Simulation summary

PbCdSeTe (P3m1, #156)
functional: DFT (r2SCAN)
calculated band gap: 1.11 eV

Cu2Hg2Ga2TeS5 (P1), on the lattice of Cu2Hg2In2TeS5
functional: r2SCAN+D3(BJ)+SOC
calculated band gap: 0.00 eV